Simulation summary

## bare Ir(111), surface Ir atom (bonded to 9 Ir, and to C of the adsorbate; 0.1 Å above the adsorbate-free surface's top heavy atom; one of 2 alike) beside intact adsorbed CH2, coverage 0.98 per nm²
r2SCAN+rVV10 results
remark: at best metastable, as a reacted form is lower
shortest Ir–Ir bond: 2.70 Å
longest Ir-Ir bond distance: 2.78 Å
iridium–carbon bond distance to the adsorbate: 2.06 Å